Within DFT (PBE), Al2Co2Ga in P3m1, trigonal is found to have an E_form of -0.37 eV per atom.

Within DFT (PBE), SeSnTeZn in R3m, rhombohedral is found to have an E_form of -0.33 eV per atom.

HfS2 in P6_3mc, hexagonal was studied in PET-OMAD-S (machine-learned potential) (remark: doubtful: it includes the strain energy of another functional's geometry), where its E_form equals -1.60 eV per atom.

NbS5Ta in Pmm2, orthorhombic was studied in MACE-MPA-0 (machine-learned potential), where its E_form equals -0.58 eV per atom.

Within SevenNet-l3i5 (machine-learned potential), Br2MoN2Ta in P-6m2, hexagonal (remark: doubtful: it includes the strain energy of another functional's geometry) is found to have an E_form of 0.14 eV per atom.

Within DFT (PBEsol), Ge2PdPt3Si2 in Pm, monoclinic is found to have an E_form of -0.60 eV per atom.

Measurements on O2Ti (phase not stated) find a formation enthalpy of -938.7 kJ/mol (298 K). O2Ti in P3_221, trigonal was studied in SevenNet-0+D3(BJ) (machine-learned potential), where its E_form equals -2.97 eV per atom.

ordered NbS1.5Te0.5 in Imm2, orthorhombic was studied in r²SCAN+rVV10 (remark: doubtful: it includes the strain energy of another functional's geometry), where its E_form equals -1.04 eV per atom.

Cd2WGeO6 in R3 was studied in LAK (remark: doubtful: it includes the strain energy of another functional's geometry), where its E_form equals -1.73 eV per atom.

Within RPBE, Na2Pd3Se4 in Fddd, orthorhombic is found to have an E_form of -0.56 eV per atom.

Ag3AuIn3Sb in Pmm2, orthorhombic was studied in DFT (PBEsol), where its E_form equals -0.01 eV per atom.

Within DFT (PBE), ClPZn2 in P3m1, trigonal (remark: doubtful: it includes the strain energy of another functional's geometry) is found to have an E_form of -0.47 eV per atom.

Experiment gives Bi2Se3 (R-3m) a formation enthalpy of -33.45 kcal/mol (298 K, thermochemical measurement). rhombohedral Bi2Se3 in R-3m was studied in LAK (remark: doubtful: it includes the strain energy of another functional's geometry), where its E_form equals -0.29 eV per atom.

ordered WGe0.5Si1.5 in Pm, monoclinic was studied in RPBE (remark: doubtful: it includes the strain energy of another functional's geometry), where its E_form equals -0.17 eV per atom.

N2SiZn in P-6m2, hexagonal was studied in r²SCAN+D3(BJ), where its E_form equals -0.12 eV per atom.

Within DFT-LDA, BaZnVO4 in I4mm is found to have an E_form of -2.30 eV per atom.

Within DFT (PBEsol), K2CdZnAs2 in P-6m2 is found to have an E_form of -0.38 eV per atom.

Within r2SCAN meta-GGA, ordered GaP0.25Sb0.75 in Cm, monoclinic (remark: doubtful: it includes the strain energy of another functional's geometry) is found to have an E_form of -0.25 eV per atom.

Within WC, Pb3SnZr2O9 in Cmmm is found to have an E_form of -2.18 eV per atom.

Ge2O8SiSn in Pmmm, orthorhombic was studied in MACE-MPA-0+D3(BJ) (machine-learned potential), where its E_form equals -2.07 eV per atom.

Within MACE-MPA-0 (machine-learned potential), CdO2Sn in P4/nmm, tetragonal (remark: doubtful: it includes the strain energy of another functional's geometry) is found to have an E_form of -1.13 eV per atom.

AgW2 in P-3m1, trigonal was studied in MACE-MPA-0 (machine-learned potential), where its E_form equals 0.55 eV per atom.

O6PbSn2Sr in Pmm2, orthorhombic was studied in DFT (PBE), where its E_form equals -1.76 eV per atom.

Ba2LaNbO6 in Pmm2, orthorhombic was studied in r2SCAN meta-GGA (remark: doubtful: it includes the strain energy of another functional's geometry), where its E_form equals -3.17 eV per atom.

MoS2TaTe2 in P-6m2, hexagonal was studied in SCAN (remark: doubtful: it includes the strain energy of another functional's geometry), where its E_form equals -0.53 eV per atom.

Ba3HfO9Sn2 in Cmmm, orthorhombic was studied in DFT (PBE) (remark: doubtful: it includes the strain energy of another functional's geometry), where its E_form equals -2.55 eV per atom.

Ca2FeO5V in Cc, monoclinic was studied in PBE+U, where its E_form equals -2.70 eV per atom.

Within DFT (PBE), LaNiSn in Pnma is found to have an E_form of -0.63 eV per atom.

Cd3STe2 in P-3m1 was studied in optB88-vdW (remark: doubtful: it includes the strain energy of another functional's geometry), where its E_form equals -0.36 eV per atom.

Within PET-OMat-S (machine-learned potential), Sn2Ge5C in P3m1 is found to have an E_form of 0.46 eV per atom.

Within DFT-LDA, BaCaMn2O6 in P4/mmm (remark: not the ground state) is found to have an E_form of -2.73 eV per atom.

Within RPBE, HfZrSi4N6 in P3m1 (remark: doubtful: it includes the strain energy of another functional's geometry) is found to have an E_form of -0.60 eV per atom.